Calculated properties

Within PBEsol on r²SCAN geometries, Fe migration by the vacancy mechanism in Pd2Si (P-62m) (on Pd's site, paired with a vacancy of Pd) (remark: not checked against measurements) is found to have a solute-vacancy binding energy (positive if they attract) of 0.06 eV. Vacancy-mediated migration of Ti in NbC (Fm3̄m) (on Nb's site, paired with a vacancy of Nb) was studied in RPBE on r²SCAN geometries (remark: not checked against measurements; the ideal crystal is unstable in this method), where its solute-vacancy binding energy (positive if they attract) equals -0.06 eV. Within PBEsol on r²SCAN geometries, vacancy-mediated migration of La in MoN (Pnma) (on Mo's site, paired with a vacancy of Mo, axes b < c < a) (remark: not checked against measurements; the perfect host can distort, which makes this less sure; a structure wasn't relaxed in its final electronic state) is found to have a solute-vacancy binding energy (positive if they attract) of 1.42 eV. Within PBEsol on r²SCAN geometries, vacancy-mediated migration of Cd in IrAl (Pm3̄m) (on Ir's site, paired with a vacancy of Ir) (remark: not checked against measurements) is found to have a solute-vacancy binding energy (positive if they attract) of 0.10 eV. Vacancy-mediated migration of Sn in RuSi (Pm3̄m) (starting from Sn on Ru's site and a vacancy of Ru, whose lowest pair has Sn moved to Si's site) was studied in PBEsol on r²SCAN geometries (remark: not checked against measurements; may not be converged with the cell's size; the host rearranges differently round the pair and the lone vacancy), where its solute-vacancy binding energy (positive if they attract) equals 0.53 eV. Vacancy-mediated migration of Co in IrSi (Pnma) (on Ir's site, paired with a vacancy of Ir, axes b < a < c) was studied in r²SCAN (remark: not checked against measurements), where its solute-vacancy binding energy (positive if they attract) equals 0.03 eV. Vacancy-mediated migration of La in Re (P6₃/mmc) (on Re's site, paired with a vacancy of Re) was studied in optB86b-vdW on r²SCAN geometries (remark: not checked against measurements; may not be converged with the cell's size), where its solute-vacancy binding energy (positive if they attract) equals 1.89 eV. Vacancy-assisted diffusion of substitutional Ta on Ti sites in Ti₂CN (I4₁/amd) (an ordered alloy) was studied in r²SCAN (remark: not checked against measurements), where its solute-vacancy binding energy (positive if they attract) equals 0.26 eV. Vacancy-mediated migration of Ag in RhSi (Pnma) (on Rh's site, paired with a vacancy of Rh, axes b < a < c) was studied in PBEsol on r²SCAN geometries (remark: not checked against measurements), where its solute-vacancy binding energy (positive if they attract) equals 0.46 eV. Within PBEsol on r²SCAN geometries, vacancy-mediated migration of Na in RhAl (Pm3̄m) (on Rh's site, paired with a vacancy of Rh) (remark: not checked against measurements) is found to have a solute-vacancy binding energy (positive if they attract) of 0.13 eV. Vacancy-mediated migration of Ni in ScAl (Pm3̄m) (on Sc's site, paired with a vacancy of Sc) was studied in PBEsol on r²SCAN geometries (remark: not checked against measurements; the whole cell distorts, so it may depend on the cell's size; may not be converged with the cell's size), where its solute-vacancy binding energy (positive if they attract) equals 0.08 eV. Vacancy-mediated migration of Sb in HfN (Fm3̄m) (on Hf's site, paired with a vacancy of Hf) was studied in RPBE on r²SCAN geometries (remark: not checked against measurements), where its solute-vacancy binding energy (positive if they attract) equals 0.30 eV. Within RPBE on r²SCAN geometries, vacancy-mediated migration of Ir in TiSi (Pnma) (on Si's site, paired with a vacancy of Si, axes b < c < a) (remark: not checked against measurements) is found to have a solute-vacancy binding energy (positive if they attract) of 0.40 eV. Ni migration by the vacancy mechanism in TaB2 (P6/mmm) (on Ta's site, paired with a vacancy of Ta) was studied in optB86b-vdW on r²SCAN geometries (remark: not checked against measurements), where its solute-vacancy binding energy (positive if they attract) equals -0.01 eV. Within r²SCAN, vacancy-mediated migration of Au in NbB₂ (P6/mmm) (on Nb's site, paired with a vacancy of Nb) (remark: not checked against measurements; the ideal crystal is unstable in this method) is found to have a solute-vacancy binding energy (positive if they attract) of 1.02 eV. Vacancy-mediated migration of Ga in MoP (P6̄m2) (on P's site, paired with a vacancy of P) was studied in optB86b-vdW on r²SCAN geometries (remark: not checked against measurements), where its solute-vacancy binding energy (positive if they attract) equals 0.00 eV. Within RPBE on r²SCAN geometries, vacancy-mediated migration of Cd in ZrC (Fm3̄m) (on Zr's site, paired with a vacancy of Zr) (remark: not checked against measurements) is found to have a solute-vacancy binding energy (positive if they attract) of 3.25 eV. Within PBEsol on r²SCAN geometries, vacancy-mediated migration of Rh in TiN (Fm3̄m) (on N's site, paired with a vacancy of N) (remark: not checked against measurements) is found to have a solute-vacancy binding energy (positive if they attract) of 0.05 eV. Vacancy-mediated migration of Os in ZrSi₂ (Cmcm) (on Zr's site, paired with a vacancy of Zr, axes c < a < b) was studied in optB86b-vdW on r²SCAN geometries (remark: not checked against measurements), where its solute-vacancy binding energy (positive if they attract) equals 0.01 eV. Vacancy-mediated migration of Bi in Ni₂Al₃ (P3̄m1) (on Al's site, paired with a vacancy of Al) was studied in RPBE on r²SCAN geometries (remark: not checked against measurements; the host rearranges differently round the pair and the lone vacancy; in the lowest pair an atom of Ni has filled the Al vacancy and left its own site empty), where its solute-vacancy binding energy (positive if they attract) equals 1.13 eV. Si migration by the vacancy mechanism in VN (P-6m2) (on V's site, paired with a vacancy of V) was studied in optB86b-vdW on r²SCAN geometries (remark: not checked against measurements; a structure wasn't relaxed in its final electronic state), where its solute-vacancy binding energy (positive if they attract) equals 0.77 eV. Bi migration by the vacancy mechanism in Ru2Al3 (I4/mmm) (on Al's site, paired with a vacancy of Al) was studied in PBEsol on r²SCAN geometries (remark: not checked against measurements), where its solute-vacancy binding energy (positive if they attract) equals 0.83 eV. Sc migration by the vacancy mechanism in CoSi2 (Fm-3m) (starting from Sc on Co's site and a vacancy of Co, whose lowest pair has Sc moved to Si's site) was studied in r²SCAN (remark: not checked against measurements; the host rearranges differently round the pair and the lone vacancy), where its solute-vacancy binding energy (positive if they attract) equals 1.53 eV. Vacancy-mediated migration of Os in NbN (P6̄m2) (on N's site, paired with a vacancy of N) was studied in RPBE on r²SCAN geometries (remark: not checked against measurements; may not be converged with the cell's size), where its solute-vacancy binding energy (positive if they attract) equals 1.81 eV.